hexagonal WSi₂, Y dopant on a W site (Y_W), on 1 of 9 sublattice sites
functional: AM05
computed energy of the lowest unoccupied state relative to the highest occupied state: 0.000 eV

La2YSbP (space group Pmc21)
functional: r²SCAN
formation energy per atom: -1.31 eV/atom

C54 TiGe2 (space group Fddd)
functional: r²SCAN
computed band gap: 0.00 eV
experiment: band gap 0 eV (metallic, no gap)

Ca₂PtP(010) surface (space group #38), film thickness 4.3 Å
functional: HISS
density of electronic states g(E) within roughly 0.2 eV on either side of the Fermi level: 0.739 states/eV per atom